Simulation summary

formula & space group & theory & remark & formation energy per atom [eV per atom] & lab value \\
\hline
ordered PtSi$_{0.25}$Ge$_{0.75}$ & I4mm & PBE & - & -0.43 & - \\
PbPd2As2 & P4/nmm & PET-MAD-S 1.6 (machine-learned potential) & - & -0.23 & - \\
GaAl4P5 & I-4 & PBEsol+D3(BJ) & doubtful: it includes the strain energy of another functional's geometry & -0.47 & - \\
TiWO$_4$ & I$\bar{4}$m2 & PBE & doubtful: it includes the strain energy of another functional's geometry & -2.38 & - \\
SnPbSTe & Pmmn & LDA & doubtful: it includes the strain energy of another functional's geometry & -0.39 & - \\
Bi$_2$AuAgSr$_2$ & P$\bar{6}$m2 & PET-OMAD-S (machine-learned potential) & - & -0.68 & - \\
Ga$_2$In$_6$Se$_5$S$_3$ & P3m1 & MACE-MPA-0+D3(BJ) (machine-learned potential) & - & -0.55 & - \\
ScKO$_2$ & R$\bar{3}$m & PBEsol & - & -2.86 & - \\
Sn$_2$CuZr & P4/nmm & PET-OMat-S (machine-learned potential) & - & -0.33 & - \\
Sn$_6$Ge$_3$Si$_5$ & Cm & PBE+D3(BJ)+SOC & doubtful: it includes the strain energy of another functional's geometry & 0.12 & - \\
HfGe$_2$Si$_3$N$_8$ & Cm & PET-OMat-S (machine-learned potential) & - & -0.62 & - \\
AlMoTiC & P$\bar{3}$m1 & PET-MAD-S 1.6 (machine-learned potential) & - & -0.51 & - \\
TiLaSi$_2$ & Pmn2$_1$ & PBE & doubtful: it includes the strain energy of another functional's geometry & -0.59 & - \\
ordered Zn$_{0.75}$Cd$_{0.25}$Se & P$\bar{4}$3m & LDA & doubtful: it includes the strain energy of another functional's geometry & -0.60 & - \\
In4GaP2Sb3 & Cm & PBEsol & - & -0.09 & - \\
strontium lanthanum gallate & I4mm & PBE & doubtful: it includes the strain energy of another functional's geometry & -2.74 & - \\
ZnCuSe$_2$ & R3m & MACE-MPA-0 (machine-learned potential) & - & -0.40 & - \\
Ga$_2$InSc$_3$N$_6$ & C2/m & PBE & - & -0.83 & - \\
Sn$_2$SiGeO$_8$ & Immm & r²SCAN & - & -2.05 & - \\
Sb4S3Te3 & C2/m & LDA & - & -0.20 & - \\
GeSiN2O & P21 & SevenNet-l3i5 (machine-learned potential) & - & -1.11 & - \\
ordered Al$_{0.25}$Ga$_{0.75}$N & P3m1 & r²SCAN & doubtful: it includes the strain energy of another functional's geometry & -0.85 & - \\
β-gallium(III) selenide & Cc & BLYP & doubtful: it includes the strain energy of another functional's geometry & -0.59 & Ga2Se3 (phase not stated): formation enthalpy -405.85 kJ/mol (298 K) \\
chromium disulfide & I$\bar{4}$2d & vdW-DF-cx & doubtful: it includes the strain energy of another functional's geometry & -0.36 & - \\